First-principles data

(0001)-oriented BaGa<sub>2</sub>As<sub>2</sub>O<sub>7</sub> surface in R32 by r2SCAN (remark: may be polar) -> surface energy σ 1.89 J/m2
La3Sb2S in Fddd, (103) surface by r²SCAN+rVV10 -> surface energy σ 0.68 J/m2
(101)-oriented Tb<sub>5</sub>AsSe<sub>5</sub> surface in C2/m by r²SCAN+rVV10 -> surface energy σ 0.76 J/m2
(2-1-16)-oriented FeV<sub>3</sub>(PO<sub>4</sub>)<sub>6</sub> surface in R3 by r²SCAN+U (remark: perhaps lowered by a distortion) -> surface energy σ 1.03 J/m2
Y3AlO6 in Pnnm, (100) surface by r2SCAN -> surface energy σ 1.63 J/m2
monoclinic IrMnBr6 in C2, (001) slab by r2SCAN -> surface energy σ 0.03 J/m2
Li6TaNbTe8 in P-4m2, (111) surface by r2SCAN -> surface energy σ 0.23 J/m2
(10-12)-oriented Hf<sub>5</sub>Al<sub>3</sub>N surface in P6<sub>3</sub>/mcm by r2SCAN -> surface energy σ 2.10 J/m2
BiInTa2O8 in P2/c, (100) surface by r²SCAN+rVV10 -> surface energy σ 0.89 J/m2
(10-10)-oriented Zr<sub>6</sub>CuBi<sub>2</sub> surface in P-62m by r2SCAN -> surface energy σ 1.42 J/m2
(121)-oriented Fe<sub>6</sub>AlB<sub>2</sub> surface in Immm by r2SCAN -> surface energy σ 2.36 J/m2
(201)-oriented TiNb<sub>3</sub>C<sub>4</sub> surface in Cmmm by r2SCAN -> surface energy σ 1.63 J/m2
(131)-oriented C54 titanium disilicide surface by r2SCAN -> surface energy σ 1.82 J/m2
Cs2AgAlCl6 in Fm-3m, (111) surface by r2SCAN -> surface energy σ 0.22 J/m2
(010)-oriented CuSi<sub>2</sub>P<sub>3</sub> surface in Cc by r²SCAN+rVV10 -> surface energy σ 1.09 J/m2
(116)-oriented Ni<sub>7</sub>InAs<sub>2</sub> surface in I4/mmm, NSP calculation by r²SCAN+rVV10 -> surface energy σ 1.67 J/m2
(10-10)-oriented LuBi<sub>3</sub>O<sub>6</sub> surface in R-3 by r2SCAN (remark: perhaps lowered by a distortion) -> surface energy σ 0.39 J/m2
(221)-oriented CoNi<sub>3</sub>Si<sub>8</sub> surface in Pm-3m, NSP calculation by r2SCAN -> surface energy σ 1.49 J/m2
(100)-oriented Cu<sub>2</sub>MnTe<sub>3</sub> surface in Imm2 by r2SCAN -> surface energy σ 0.19 J/m2
TbFeB in Pnma, (001) surface by r2SCAN -> surface energy σ 1.42 J/m2
Sr3Pd3Sn in Cmcm, (021) surface by r²SCAN+rVV10 -> surface energy σ 0.79 J/m2
orthorhombic BaCl2 in Pnma, (111) surface by r²SCAN+rVV10 -> surface energy σ 0.43 J/m2
(100)-oriented Sr<sub>4</sub>SnN<sub>4</sub> surface in C2/c by r2SCAN -> surface energy σ 0.72 J/m2
SnSe<sub>2</sub> (tin diselenide) in Fdd2, (110)-oriented surface by r2SCAN -> surface energy σ 0.21 J/m2
Ge2Te3 in R-3m, (0001) surface by r²SCAN+rVV10 -> surface energy σ 0.19 J/m2
(60-1)-oriented Sb<sub>2</sub>OSe<sub>2</sub> surface in C2/m by r²SCAN+rVV10 -> surface energy σ 0.31 J/m2
(11-1)-oriented monoclinic YAM surface by r2SCAN -> surface energy σ 1.38 J/m2
(131)-oriented Hf<sub>3</sub>SiN surface in Cmcm by r2SCAN -> surface energy σ 2.13 J/m2
(010)-oriented CuZn<sub>3</sub>GaS<sub>5</sub> surface in P1 by r2SCAN -> surface energy σ 0.46 J/m2
(116)-oriented chalcopyrite cadmium germanium arsenide surface by r²SCAN+rVV10 -> surface energy σ 0.75 J/m2
(101)-oriented defect chalcopyrite HgIn<sub>2</sub>Te<sub>4</sub> surface by r²SCAN+rVV10 -> surface energy σ 0.42 J/m2
(0001)-oriented Ca<sub>3</sub>SnSe<sub>4</sub> surface in R-3m by r2SCAN -> surface energy σ 0.23 J/m2